Calculated properties

- ilmenite TiNiO3, Se substituting for Ti, 1 of 8 replaced: PBEsol (remark: not the ground state) net magnetic moment of the simulation cell (spin only) 16 μ_B, largest on-site spin moment 1.525 μ_B
- Ca5SrO6 [C2/m], Na substituting for Ca (site 1 of 3), 1 of 15 replaced: HSE06 (remark: doubtful) net magnetic moment of the simulation cell (spin only) 1 μ_B